DFT results

## polar orthorhombic (Pca21) HfO2 with Lu on 3.12% of the cation sites and Ta on 3.12% of the cation sites, stress-free, one quasi-random Hf30LuTaO64 cell, uniform polarization reversal with the polar and spacer layers swapping roles
HSE06 on r2SCAN+rVV10 geometries results
remark: another path to the same state is lower
calculated band gap (at the transition state): 5.85 eV

## m-hafnium oxide, O-site F complexed with Hf-site Si, in its lowest form at each charge
r2SCAN results
remark: not checked against measurements
transition level ε(+/0) measured from the VBM: 3.89 eV
∂(ε(+1/0) − E_VBM)/∂P: 29 meV/GPa
d[E_C − ε(+1/0)]/dP: -23 meV/GPa

## MoOCl4 on clean α-Al2O3(0001), coverage 0.73 per nm², intact
r2SCAN+rVV10 results
remark: partly dissociated, with a bond stretched by over 18%; a bond of the surface opens
net Bader charge of the adsorbate: -0.72 e
vacuum-level change caused by the adsorbate: 0.40 eV

## polar orthorhombic Hf0.5Zr0.5O2 (space group 29) with a cation-site Ce fraction of 6.25%, (001) film at -2% biaxial strain, one quasi-random Hf15Zr15Ce2O64 cell, uniform polarization reversal with oxygen crossing the cation planes, through Pbcm
LDA results
remark: not checked against measurements
polarisation switching barrier: 126.6 meV per formula unit
energy difference between the reversed and initial states at fixed dopant positions: -0.3 meV per formula unit
c-axis spontaneous polarization, half the polarization change on switching: 68.9 μC/cm²